Calculations on a bilayer of SnSSe (Se-Sn-S from the bottom) on GaSe with its upper layer shifted 7/12 of the cell's long diagonal from AbbA AbC stacking (sites lettered from the bottom, anions in capitals, strained to a common lattice, AbbA BcA is at 1/3) with r²SCAN+rVV10 (remark: not checked against measurements) yield a stacking energy relative to AbbA BcA of 11.18 meV per unit cell, a spacing of the atomic planes bounding the van der Waals gap of 3.329 Å and an electrostatic potential offset between vacuum plateaus (top minus bottom) of -320.0 mV.